DFT results

At the r2SCAN with HSE06 band edges level, the La_Hg defect in HgCd₂O₃ [No. 166] (remark: further charges may be stable) shows an ε(+/0) − E_v of 1.30 eV and an E_c − ε(+/0) of 0.02 eV.

At the HSE06 hybrid DFT level, interstitial Se in Mg5Se4S [Immm] shows an ε(+/0) − E_v of 0.17 eV and an E_c − ε(+/0) of 2.53 eV.

At the r2SCAN with HSE06 band edges level, the Al_Mg defect in K₂MgH₄ [No. 139] shows an ε(+/0) − E_v of 4.14 eV and an E_c − ε(+/0) of 0.37 eV.

At the DD-RSH-CAM level, the Ge_N defect in MgGeN₂ [No. 122] shows an ε(3+/+) − E_v of 1.38 eV, an E_c − ε(3+/+) of 3.23 eV, an ε(+/0) − E_v of 2.05 eV, an E_c − ε(+/0) of 2.56 eV, an ε(0/-) − E_v of 3.26 eV and an E_c − ε(0/-) of 1.35 eV.

According to r2SCAN with HSE06 band edges, the N_S defect in paracostibite (CoSbS) has an ε(0/-) − E_v of 0.45 eV and an E_c − ε(0/-) of 0.54 eV.

At the DD-RSH-CAM level, the La_Hg defect in MgHgSe₂ [No. 115] shows an ε(+/0) − E_v of 1.98 eV and an E_c − ε(+/0) of 0.01 eV.

According to r2SCAN with HSE06 band edges, the Sn_As defect in CaGa₂As₂ [No. 166] has an ε(0/-) − E_v of 0.01 eV and an E_c − ε(0/-) of 0.39 eV.

At the HSE06 hybrid DFT level, Zr on Y's site in YScO3 [Pnma] shows an ε(2-/3-) − E_v of 6.01 eV and an E_c − ε(2-/3-) of 0.32 eV.

According to r2SCAN with HSE06 band edges, the Ga_Ge defect in kyanite-type Al₂GeO₅ [No. 2] (site 2i at 0.21 0.7 0.07) (remark: further charges may be stable) has an ε(0/-) − E_v of 1.83 eV and an E_c − ε(0/-) of 4.20 eV.

According to DD-RSH-CAM, the Si_Al defect in Mg₂Al₂S₅ [No. 164] has an ε(+/-) − E_v of 2.31 eV and an E_c − ε(+/-) of 1.36 eV.

At the r2SCAN with HSE06 band edges level, interstitial N in Sc2(CN2)3 [R-3c] shows an ε(+/-) − E_v of 2.50 eV, an E_c − ε(+/-) of 2.17 eV, an ε(-/3-) − E_v of 3.09 eV and an E_c − ε(-/3-) of 1.58 eV.

At the HSE06 hybrid DFT level, the Y_In defect in YMgInS₄ [No. 74] (remark: further charges may be stable) shows an ε(2+/0) − E_v of 0.05 eV and an E_c − ε(2+/0) of 1.67 eV.

At the r2SCAN+rVV10 with HSE06 band edges level, the Al_Zr defect in CsKZrS₃ [No. 15] shows an ε(3+/+) − E_v of 0.21 eV, an E_c − ε(3+/+) of 2.79 eV, an ε(+/-) − E_v of 1.28 eV and an E_c − ε(+/-) of 1.72 eV.

At the r2SCAN+rVV10 with HSE06 band edges level, interstitial Li in 1T-ZrSe2 [P-3m1] shows an ε(+/0) − E_v of 0.96 eV and an E_c − ε(+/0) of 0.01 eV.

At the HSE06 hybrid DFT level, Te vacancy in AgGaTeS [I212121] (remark: further charges may be stable) shows an ε(2+/0) − E_v of 0.46 eV, an E_c − ε(2+/0) of 1.12 eV, an ε(0/2-) − E_v of 1.11 eV and an E_c − ε(0/2-) of 0.48 eV.

At the HSE06 hybrid DFT level, the K_Ba defect in Ba₃As₂P₄O₁₆ [No. 15] (site 8f at 0.21 0.07 0.77) (remark: further charges may be stable) shows an ε(0/-) − E_v of 0.66 eV and an E_c − ε(0/-) of 5.51 eV.

According to DD-RSH-CAM, the F_Se defect in tetradymite-type Sb₂Te₂Se (remark: further charges may be stable) has an ε(+/0) − E_v of 0.21 eV and an E_c − ε(+/0) of 0.00 eV.

According to r2SCAN+rVV10 with HSE06 band edges, the F_Te defect in ZnInAsTe [No. 160] (remark: further charges may be stable) has an ε(+/-) − E_v of 0.97 eV and an E_c − ε(+/-) of 0.04 eV.

At the r2SCAN+rVV10 with HSE06 band edges level, the Nb_Zr defect in Zr₂SeS₃ [No. 12] (site 4i at 0.25 0 0.12) shows an ε(+/0) − E_v of 0.92 eV, an E_c − ε(+/0) of 0.42 eV, an ε(0/-) − E_v of 1.17 eV and an E_c − ε(0/-) of 0.17 eV.

According to HSE06 hybrid DFT, the V_Ho defect in Li₃HoSb₂ [No. 164] (remark: further charges may be stable; 4f levels left out) has an ε(0/-) − E_v of 0.00 eV, an E_c − ε(0/-) of 0.14 eV, an ε(-/2-) − E_v of 0.02 eV, an E_c − ε(-/2-) of 0.12 eV, an ε(2-/3-) − E_v of 0.04 eV and an E_c − ε(2-/3-) of 0.09 eV.

At the HSE06 hybrid DFT level, V on Ga's site in BaSr2GaO4F [I4/mcm] shows an ε(2+/+) − E_v of 2.38 eV, an E_c − ε(2+/+) of 3.35 eV, an ε(+/0) − E_v of 3.51 eV, an E_c − ε(+/0) of 2.22 eV, an ε(0/-) − E_v of 4.96 eV and an E_c − ε(0/-) of 0.78 eV.

At the DD-RSH-CAM level, the Cl_O defect in BiBO₃ [No. 14] (site 4e at 0.17 0.62 0.47) shows an ε(+/0) − E_v of 4.20 eV and an E_c − ε(+/0) of 1.18 eV.

At the HSE06 hybrid DFT level, the V_Ti defect in beta-Bi₂Ti₄O₁₁ (site 4i at 0.12 0 0.53) (remark: further charges may be stable; By its imaginary polar vibration the perfect crystal would distort at 0 K, and these numbers are for the undistorted form) shows an ε(2+/+) − E_v of 0.99 eV, an E_c − ε(2+/+) of 2.53 eV, an ε(+/0) − E_v of 1.02 eV, an E_c − ε(+/0) of 2.51 eV, an ε(0/4-) − E_v of 1.24 eV and an E_c − ε(0/4-) of 2.28 eV.

According to r2SCAN+rVV10 with HSE06 band edges, As vacancy in AsSe2 [C2] (site 4c at 0.18 0.91 0.06) (remark: From another starting structure this defect rearranged the whole cell, so a lower form exists, its energies are upper limits, and its levels may be wrong) has an ε(+/-) − E_v of 0.69 eV and an E_c − ε(+/-) of 1.08 eV.

At the HSE06 hybrid DFT level, Ho on Cu's site in Cu2O3 [Fdd2] (remark: 4f levels left out) shows an ε(+/0) − E_v of 0.80 eV and an E_c − ε(+/0) of 0.74 eV.

According to HSE06 hybrid DFT, the F_S defect in Hg₃ZnS₄ [No. 215] has an ε(+/0) − E_v of 1.04 eV and an E_c − ε(+/0) of 0.00 eV.

At the r2SCAN with HSE06 band edges level, the Ba_Cs defect in β-Cs₂I₄O₁₁ (site 4e at 0.12 0.25 0.06) shows an ε(+/-) − E_v of 2.75 eV and an E_c − ε(+/-) of 1.58 eV.

At the r2SCAN with HSE06 band edges level, the Hᵢ defect in Hf₃ZrO₈ [No. 1] shows an ε(+/-) − E_v of 3.86 eV and an E_c − ε(+/-) of 1.92 eV.

At the r2SCAN meta-GGA level, the V_O-F_O complex in MgO shows an ε(3+/2+) − E_v of 1.35 eV and an ε(2+/+) − E_v of 2.60 eV.

At the HSE06 hybrid DFT level, the Pb_Bi defect in CaBi₂O₄ [No. 15] (site 8f at 0.08 0.26 0.99) (remark: further charges may be stable) shows an ε(+/-) − E_v of 0.98 eV and an E_c − ε(+/-) of 2.69 eV.

At the DD-RSH-CAM level, the V_N defect in C₁₇H₁₆N₂ [No. 2] (site 2i at 0.17 0.87 0.19) shows an ε(+/0) − E_v of 1.10 eV, an E_c − ε(+/0) of 4.24 eV, an ε(0/-) − E_v of 4.28 eV and an E_c − ε(0/-) of 1.05 eV.

At the r2SCAN+rVV10 with HSE06 band edges level, the Mg_La defect in La₂CuGaSe₅ [No. 36] (site 4a at 0 0.12 0) shows an ε(0/-) − E_v of 0.03 eV and an E_c − ε(0/-) of 1.37 eV.